| crystal | symmetry | case | theory | P_min (q = 0), lowest principal value of the elastic dipole tensor P_ij (P > 0 for expansion) [eV] | median of the three elastic dipole tensor eigenvalues for the defect with charge 0 (positive when the crystal tends to expand) [eV] | P_1 in the 0 charge state (elastic dipole principal values ordered P_1 ≥ P_2 ≥ P_3, positive for dilatation of the crystal) [eV] |
|---|---|---|---|---|---|---|
| diamond cubic Si | Fd-3m, No. 227 | B-S pair (BSi–SSi), lowest-energy configuration for each charge state | HSE | -12.3 | -12.3 | 1.2 |